First-principles data

| compound | case | functional | remark | harmonic band position averaged over modes with intensities as weights [1/cm] |
|---|---|---|---|---|
| α-cristobalite SiO2(101) with 4.9 single silanols per nm² | band of the rock of CH3 bonded to Si (mixed with the antisymmetric Si-C stretch of CH3 bonded to Si; the 2nd highest in wavenumber of 3 such; 2 modes per cell) at the reacting site before the step O-SiMe3* + InMe3 → O-InMe2* + SiMe4 (earlier: SiMe3(NMe2) binds at O-H and loses NMe2 as HNMe2), 1.6 nm² cell | rev-vdW-DF2 | such values missed their lab check in r2SCAN+rVV10 | 748 |